Simulation summary

HSE06 hybrid DFT gives a silicon atom occupying a gallium lattice site (site 1 of 2) in Ga4Al3P7 (space group Imm2) (1 in 8) (remark: doubtful: it includes the strain energy of another functional's geometry) a ΔE_sub of 1.69 eV.
r2SCAN meta-GGA gives the TiCo5(100) surface (space group Cmmm) (5.2 Å film) (remark: doubtful) a calculated bandgap of 0.00 eV.